{"formula": "gas-phase reaction Mn(EtCp)2 + NH3 → Mn(EtCp)(NH2) + EtCpH", "xc": "transition-state theory on PBE0-D3(BJ)", "remark": "not checked against measurements; the functionals disagree widely; a ground state's spin is unsure; the products need a change of spin; the barrier from the reactants' complex may be much higher", "decadic logarithm of the rate per molecule (s⁻¹) at T = 200 °C with 100 Pa of the co-reactant": -17.1, "decadic logarithm of the rate per molecule (s⁻¹) at T = 300 °C with 100 Pa of the co-reactant": -13.6, "decadic logarithm of the rate per molecule (s⁻¹) at T = 400 °C with 100 Pa of the co-reactant": -11.2}
{"formula": "gas-phase reaction Al(NEtMe)3 + NH3 → Al(NH2)(NEtMe)2 + HNEtMe", "xc": "transition-state theory on CCSD(T)//PBE0-D3(BJ)", "remark": "not checked against measurements; the saddle lies below the separated products; the reactants first form a complex; the barrier from the reactants' complex may be much higher", "decadic logarithm of the rate per molecule (s⁻¹) at T = 200 °C with 100 Pa of the co-reactant": 4.6, "decadic logarithm of the rate per molecule (s⁻¹) at T = 300 °C with 100 Pa of the co-reactant": 4.1, "decadic logarithm of the rate per molecule (s⁻¹) at T = 400 °C with 100 Pa of the co-reactant": 3.8}
{"formula": "the gas-phase reaction Mo(thd)3 + H2 → MoH(thd)2 + Hthd", "case": "thd: 2,2,6,6-tetramethyl-3,5-heptanedionato", "xc": "transition-state theory on ωB97M-V//PBE0-D3(BJ)", "remark": "not checked against measurements; the saddle lies below the separated products; oxidative addition wasn't searched", "decadic logarithm of the rate per molecule (s⁻¹) at T = 200 °C with 100 Pa of the co-reactant": -11.4, "decadic logarithm of the rate per molecule (s⁻¹) at T = 300 °C with 100 Pa of the co-reactant": -8.8, "decadic logarithm of the rate per molecule (s⁻¹) at T = 400 °C with 100 Pa of the co-reactant": -6.9}
{"formula": "gas-phase reaction Te(tBu)2 + H2O → Te(tBu)(OH) + isobutane", "xc": "transition-state theory on ωB97M-V//PBE0-D3(BJ)", "remark": "not checked against measurements; the barrier from the reactants' complex may be much higher", "decadic logarithm of the rate per molecule (s⁻¹) at T = 200 °C with 100 Pa of the co-reactant": -23.5, "decadic logarithm of the rate per molecule (s⁻¹) at T = 300 °C with 100 Pa of the co-reactant": -18.9, "decadic logarithm of the rate per molecule (s⁻¹) at T = 400 °C with 100 Pa of the co-reactant": -15.6}
{"formula": "gas-phase reaction MoO2Cl2 + SiH4 → MoO2HCl + SiH3Cl", "xc": "transition-state theory on PBE0-D3(BJ)", "remark": "not checked against measurements", "decadic logarithm of the rate per molecule (s⁻¹) at T = 200 °C with 100 Pa of the co-reactant": -8.1, "decadic logarithm of the rate per molecule (s⁻¹) at T = 300 °C with 100 Pa of the co-reactant": -6.1, "decadic logarithm of the rate per molecule (s⁻¹) at T = 400 °C with 100 Pa of the co-reactant": -4.8}
{"formula": "gas-phase reaction SiMe3(NHSiMe3) + H2O → SiMe3(OH) + SiMe3(NH2)", "xc": "transition-state theory on r2SCAN-D4//PBE0-D3(BJ)", "remark": "not checked against measurements; the barrier from the reactants' complex may be much higher", "decadic logarithm of the rate per molecule (s⁻¹) at T = 200 °C with 100 Pa of the co-reactant": -9.7, "decadic logarithm of the rate per molecule (s⁻¹) at T = 300 °C with 100 Pa of the co-reactant": -7.7, "decadic logarithm of the rate per molecule (s⁻¹) at T = 400 °C with 100 Pa of the co-reactant": -6.3}
{"formula": "the gas-phase reaction TiBr4 + H2 → TiHBr3 + HBr", "xc": "transition-state theory on PBE0-D3(BJ)", "remark": "not checked against measurements; the saddle lies below the separated products", "decadic logarithm of the rate per molecule (s⁻¹) at T = 200 °C with 100 Pa of the co-reactant": -13.3, "decadic logarithm of the rate per molecule (s⁻¹) at T = 300 °C with 100 Pa of the co-reactant": -10.1, "decadic logarithm of the rate per molecule (s⁻¹) at T = 400 °C with 100 Pa of the co-reactant": -7.9}
{"formula": "gas-phase reaction TiCl4 + H2O → TiCl3(OH) + HCl", "xc": "transition-state theory on r2SCAN-D4//PBE0-D3(BJ)", "remark": "not checked against measurements; the barrier from the reactants' complex may be much higher", "decadic logarithm of the rate per molecule (s⁻¹) at T = 200 °C with 100 Pa of the co-reactant": -0.2, "decadic logarithm of the rate per molecule (s⁻¹) at T = 300 °C with 100 Pa of the co-reactant": 0.5, "decadic logarithm of the rate per molecule (s⁻¹) at T = 400 °C with 100 Pa of the co-reactant": 0.9}
{"formula": "the gas-phase reaction ZrCp2Me2 + H2O → ZrCp2Me(OH) + CH4", "xc": "transition-state theory on CCSD(T)//PBE0-D3(BJ)", "remark": "not checked against measurements; the barrier from the reactants' complex may be much higher", "decadic logarithm of the rate per molecule (s⁻¹) at T = 200 °C with 100 Pa of the co-reactant": -1.4, "decadic logarithm of the rate per molecule (s⁻¹) at T = 300 °C with 100 Pa of the co-reactant": -0.9, "decadic logarithm of the rate per molecule (s⁻¹) at T = 400 °C with 100 Pa of the co-reactant": -0.5}
{"formula": "gas-phase reaction Te(NMe2)2 + NH3 → Te(NH2)(NMe2) + HNMe2", "xc": "transition-state theory on CCSD(T)//PBE0-D3(BJ)", "remark": "not checked against measurements; the barrier from the reactants' complex may be much higher", "decadic logarithm of the rate per molecule (s⁻¹) at T = 200 °C with 100 Pa of the co-reactant": -6.5, "decadic logarithm of the rate per molecule (s⁻¹) at T = 300 °C with 100 Pa of the co-reactant": -4.9, "decadic logarithm of the rate per molecule (s⁻¹) at T = 400 °C with 100 Pa of the co-reactant": -3.8}
{"formula": "gas-phase reaction SiMe2(OMe)2 + NH3 → SiMe2(NH2)(OMe) + MeOH", "xc": "transition-state theory on ωB97M(2)//PBE0-D3(BJ)", "remark": "not checked against measurements; the barrier from the reactants' complex may be much higher", "decadic logarithm of the rate per molecule (s⁻¹) at T = 200 °C with 100 Pa of the co-reactant": -12.9, "decadic logarithm of the rate per molecule (s⁻¹) at T = 300 °C with 100 Pa of the co-reactant": -10.3, "decadic logarithm of the rate per molecule (s⁻¹) at T = 400 °C with 100 Pa of the co-reactant": -8.4}
{"formula": "gas-phase reaction AsH3 + HF → AsH2F + H2", "xc": "transition-state theory on ωB97M-V//PBE0-D3(BJ)", "remark": "not checked against measurements; the barrier from the reactants' complex may be much higher", "decadic logarithm of the rate per molecule (s⁻¹) at T = 200 °C with 100 Pa of the co-reactant": -20.5, "decadic logarithm of the rate per molecule (s⁻¹) at T = 300 °C with 100 Pa of the co-reactant": -16.2, "decadic logarithm of the rate per molecule (s⁻¹) at T = 400 °C with 100 Pa of the co-reactant": -13.2}
{"formula": "gas-phase reaction Al(iPr)3 + HF → Al(iPr)2F + C3H8", "xc": "transition-state theory on r2SCAN-D4//PBE0-D3(BJ)", "remark": "not checked against measurements; the reactants first form a complex; the barrier from the reactants' complex may be much higher", "decadic logarithm of the rate per molecule (s⁻¹) at T = 200 °C with 100 Pa of the co-reactant": 6.3, "decadic logarithm of the rate per molecule (s⁻¹) at T = 300 °C with 100 Pa of the co-reactant": 5.6, "decadic logarithm of the rate per molecule (s⁻¹) at T = 400 °C with 100 Pa of the co-reactant": 5.1}
{"formula": "the gas-phase reaction HfCl4 + HF → HfFCl3 + HCl", "xc": "transition-state theory on ωB97M-V//PBE0-D3(BJ)", "remark": "not checked against measurements; the reactants first form a complex; the barrier from the reactants' complex may be much higher", "decadic logarithm of the rate per molecule (s⁻¹) at T = 200 °C with 100 Pa of the co-reactant": 3.2, "decadic logarithm of the rate per molecule (s⁻¹) at T = 300 °C with 100 Pa of the co-reactant": 3.3, "decadic logarithm of the rate per molecule (s⁻¹) at T = 400 °C with 100 Pa of the co-reactant": 3.3}
{"formula": "the gas-phase reaction Ti(NEt2)4 + H2 → TiH(NEt2)3 + HNEt2", "xc": "transition-state theory on PBE0-D3(BJ)", "remark": "not checked against measurements", "decadic logarithm of the rate per molecule (s⁻¹) at T = 200 °C with 100 Pa of the co-reactant": -8.6, "decadic logarithm of the rate per molecule (s⁻¹) at T = 300 °C with 100 Pa of the co-reactant": -6.6, "decadic logarithm of the rate per molecule (s⁻¹) at T = 400 °C with 100 Pa of the co-reactant": -5.2}
{"formula": "gas-phase reaction WCp2H2 + HF → WCpH2F + CpH", "xc": "transition-state theory on CCSD(T)//PBE0-D3(BJ)", "remark": "not checked against measurements; the barrier from the reactants' complex may be much higher", "decadic logarithm of the rate per molecule (s⁻¹) at T = 200 °C with 100 Pa of the co-reactant": -14.8, "decadic logarithm of the rate per molecule (s⁻¹) at T = 300 °C with 100 Pa of the co-reactant": -11.7, "decadic logarithm of the rate per molecule (s⁻¹) at T = 400 °C with 100 Pa of the co-reactant": -9.5}
{"formula": "gas-phase reaction WF4 + H2 → WHF3 + HF", "xc": "transition-state theory on CCSD(T)//PBE0-D3(BJ)", "remark": "not checked against measurements; the products need a change of spin; oxidative addition wasn't searched", "decadic logarithm of the rate per molecule (s⁻¹) at T = 200 °C with 100 Pa of the co-reactant": -11.6, "decadic logarithm of the rate per molecule (s⁻¹) at T = 300 °C with 100 Pa of the co-reactant": -8.8, "decadic logarithm of the rate per molecule (s⁻¹) at T = 400 °C with 100 Pa of the co-reactant": -6.9}
{"formula": "gas-phase reaction Si(nPr)(OMe)3 + H2O → Si(nPr)(OH)(OMe)2 + MeOH", "xc": "transition-state theory on PBE0-D3(BJ)", "remark": "not checked against measurements; the barrier from the reactants' complex may be much higher", "decadic logarithm of the rate per molecule (s⁻¹) at T = 200 °C with 100 Pa of the co-reactant": -9.3, "decadic logarithm of the rate per molecule (s⁻¹) at T = 300 °C with 100 Pa of the co-reactant": -7.4, "decadic logarithm of the rate per molecule (s⁻¹) at T = 400 °C with 100 Pa of the co-reactant": -6.0}
{"formula": "the gas-phase reaction ZrI4 + NH3 → ZrI3(NH2) + HI", "xc": "transition-state theory on CCSD(T)//PBE0-D3(BJ)", "remark": "not checked against measurements; the barrier from the reactants' complex may be much higher", "decadic logarithm of the rate per molecule (s⁻¹) at T = 200 °C with 100 Pa of the co-reactant": -5.4, "decadic logarithm of the rate per molecule (s⁻¹) at T = 300 °C with 100 Pa of the co-reactant": -3.8, "decadic logarithm of the rate per molecule (s⁻¹) at T = 400 °C with 100 Pa of the co-reactant": -2.7}
{"formula": "gas-phase reaction ZrCp2Me2 + NH3 → ZrCpMe2(NH2) + CpH", "xc": "transition-state theory on ωB97M(2)//PBE0-D3(BJ)", "remark": "not checked against measurements; the barrier from the reactants' complex may be much higher", "decadic logarithm of the rate per molecule (s⁻¹) at T = 200 °C with 100 Pa of the co-reactant": -15.3, "decadic logarithm of the rate per molecule (s⁻¹) at T = 300 °C with 100 Pa of the co-reactant": -12.2, "decadic logarithm of the rate per molecule (s⁻¹) at T = 400 °C with 100 Pa of the co-reactant": -9.9}
{"formula": "gas-phase reaction Zn(iPr)2 + HF → Zn(iPr)F + C3H8", "xc": "transition-state theory on r2SCAN-D4//PBE0-D3(BJ)", "remark": "not checked against measurements; the barrier from the reactants' complex may be much higher", "decadic logarithm of the rate per molecule (s⁻¹) at T = 200 °C with 100 Pa of the co-reactant": 1.2, "decadic logarithm of the rate per molecule (s⁻¹) at T = 300 °C with 100 Pa of the co-reactant": 1.5, "decadic logarithm of the rate per molecule (s⁻¹) at T = 400 °C with 100 Pa of the co-reactant": 1.7}
{"formula": "the gas-phase reaction Ti(NEtMe)4 + NH3 → Ti(NH2)(NEtMe)3 + HNEtMe", "xc": "transition-state theory on r2SCAN-D4//PBE0-D3(BJ)", "remark": "not checked against measurements; the barrier from the reactants' complex may be much higher", "decadic logarithm of the rate per molecule (s⁻¹) at T = 200 °C with 100 Pa of the co-reactant": -4.1, "decadic logarithm of the rate per molecule (s⁻¹) at T = 300 °C with 100 Pa of the co-reactant": -3.2, "decadic logarithm of the rate per molecule (s⁻¹) at T = 400 °C with 100 Pa of the co-reactant": -2.4}
{"formula": "gas-phase reaction Si(OH)(OtBu)3 + H2O → Si(OH)2(OtBu)2 + tBuOH", "xc": "transition-state theory on PBE0-D3(BJ)", "remark": "not checked against measurements; the barrier from the reactants' complex may be much higher", "decadic logarithm of the rate per molecule (s⁻¹) at T = 200 °C with 100 Pa of the co-reactant": -10.4, "decadic logarithm of the rate per molecule (s⁻¹) at T = 300 °C with 100 Pa of the co-reactant": -8.3, "decadic logarithm of the rate per molecule (s⁻¹) at T = 400 °C with 100 Pa of the co-reactant": -6.9}
{"formula": "gas-phase reaction Zn(acac)2 + HF → ZnF(acac) + Hacac", "case": "acac: acetylacetonato", "xc": "transition-state theory on ωB97M(2)//PBE0-D3(BJ)", "remark": "not checked against measurements; the saddle lies below the separated products; the barrier from the reactants' complex may be much higher", "decadic logarithm of the rate per molecule (s⁻¹) at T = 200 °C with 100 Pa of the co-reactant": 1.8, "decadic logarithm of the rate per molecule (s⁻¹) at T = 300 °C with 100 Pa of the co-reactant": 2.0, "decadic logarithm of the rate per molecule (s⁻¹) at T = 400 °C with 100 Pa of the co-reactant": 2.2}